Computed values

We ran PET-OMAD-S (machine-learned potential) on the (001) facet of YCu4As2 (space group P42/mnm) (slab thickness = 9.7 Å) and found that its surface energy σ is 1.16 J m-2.
We ran LDA on the (001) facet of IrNi (space group I41/amd) (slab thickness = 7.5 Å) (remark: doubtful: it includes the strain energy of another functional's geometry) and found that its surface energy σ is 3.87 J m-2.
When the (101) facet of RhCu2Al3 (space group P4/mmm) (slab thickness = 11.4 Å) is calculated with r2SCAN+SOC (remark: doubtful: it includes the strain energy of another functional's geometry), the surface energy σ is 1.70 J m-2.
When the (10-11) facet of Ni3Sn2 (space group R-3m) (slab thickness = 8.8 Å) is calculated with PBEsol, the surface energy σ is 1.29 J m-2.
When the (010) surface of InGaPSb (space group Cm) (6.3 Å film) is calculated with PET-MAD-S 1.6+D3(BJ) (machine-learned potential), the surface energy σ is 0.70 J m-2.
We ran PET-OMAD-S (machine-learned potential) on the (11-20) surface of Cd4HgS4Se (space group R3m) (4.2 Å film) and found that its surface energy σ is 0.30 J m-2.
We ran r2SCAN on the (110) facet of Cs2PdS2 (space group Cmc21) (slab thickness = 10.6 Å) and found that its surface energy σ is 0.56 J m-2.
We ran MS1 on the (100) facet of TaVO5 (space group P4/n) (slab thickness = 3.4 Å) (remark: doubtful: it includes the strain energy of another functional's geometry) and found that its surface energy σ is 1.58 J m-2.
When the (10-10) facet of Mg3TiRh4 (space group R-3m) (slab thickness = 6.3 Å) is calculated with r2SCAN, the surface energy σ is 2.07 J m-2.
When the (100) surface of Sc2PdCu2 (space group P4/mbm) (13.7 Å film) is calculated with HSE06 (remark: doubtful: it includes the strain energy of another functional's geometry), the surface energy σ is 1.21 J m-2.
We ran SevenNet-0 (machine-learned potential) on the (010) facet of Sc2Zr2O7 (space group C2/m) (slab thickness = 4.4 Å) and found that its surface energy σ is 1.05 J m-2.
When the (11-20) facet of Ba2Pt2Al (space group R-3m) (slab thickness = 4.4 Å) is calculated with PET-MAD-S 1.6 (machine-learned potential), the surface energy σ is 0.67 J m-2.
When the (001) facet of FePtNi (space group C2) (slab thickness = 10.6 Å) is calculated with r2SCAN, the surface energy σ is 1.89 J m-2.
We ran MS-B86bl on the (100) facet of K2NiF4-type Sr2TiO4 (slab thickness = 7.7 Å) (remark: doubtful: it includes the strain energy of another functional's geometry) and found that its surface energy σ is 0.88 J m-2.
We ran SOGGA on the (100) facet of ordered GaP0.2As0.4Sb0.4 (space group I-4m2) (slab thickness = 6.2 Å) (remark: doubtful: it includes the strain energy of another functional's geometry) and found that its surface energy σ is 0.69 J m-2.
We ran PBEsol on the (110) facet of PtPdCu2 (space group Fm-3m) (slab thickness = 4.2 Å) and found that its surface energy σ is 1.82 J m-2.
When the (11-20) surface of FeCoNi2 (space group P-3m1) (4.9 Å film) is calculated with r2SCAN, the surface energy σ is 2.48 J m-2.
When the (001) facet of MnSi2 (space group I4/mmm) (slab thickness = 3.7 Å) is calculated with HSE06 (remark: doubtful: it includes the strain energy of another functional's geometry), the surface energy σ is 1.28 J m-2.
We ran r2SCAN+D3(BJ) on the (11-20) facet of Pt3Cu4Al (space group R3m) (slab thickness = 6.8 Å) and found that its surface energy σ is 2.18 J m-2.
We ran HSE06 on the (110) surface of Pb2SeTe (space group I41/amd) (8.9 Å film) and found that its surface energy σ is 0.21 J m-2.
We ran LDA on the (100) facet of Ni2CuAl (space group I4/mmm) (slab thickness = 7.4 Å) (remark: doubtful: it includes the strain energy of another functional's geometry) and found that its surface energy σ is 2.43 J m-2.
We ran r2SCAN on the (110) facet of VNi (space group P4/mmm) (slab thickness = 7.0 Å) and found that its surface energy σ is 2.94 J m-2.
When the (10-10) facet of MnCu4In (space group P63mc) (slab thickness = 8.4 Å) is calculated with HSE12 (remark: doubtful: it includes the strain energy of another functional's geometry), the surface energy σ is 1.32 J m-2.
We ran r2SCAN+D3(BJ)-ATM on the (10-10) surface of In2AlN3 (space group P-3m1) (8.2 Å film) and found that its surface energy σ is 2.45 J m-2.